## BeO [P6_3mc], wurtzite phase, under pure shear stress on the (0001) plane in the [2-1-10] direction
r2SCAN results
distance between the Be-O neighbours that the load stretches most (at 17.5% shear strain): 1.709 Å
distance between the Be-O neighbours that the load stretches most (at 21% shear strain): 1.724 Å
distance between the Be-O neighbours that the load stretches most (at 24.5% shear strain): 1.740 Å
distance between the Be-O neighbours that the load stretches most (at 28% shear strain): 1.757 Å
distance between the Be-O neighbours that the load stretches most (at 31.5% shear strain): 1.775 Å
distance between the Be-O neighbours that the load stretches most (at 35% shear strain): 1.793 Å